DFT results

The (010) surface of Ba3Cu2O5 (Immm) (4.0 Å film) was studied in WC, where its E_vac − E_VBM equals 2.89 eV.